Computed values

1. Mo(321) with adsorbed BH2I: rev-vdW-DF2 shortest bond from adsorbate B to surface Mo 2.24 Å, shortest bond from adsorbate H to surface Mo 1.97 Å, shortest bond from adsorbate I to surface Mo 2.83 Å, B-H bond length within the adsorbate 1.27 Å, B-I bond length within the adsorbate 2.44 Å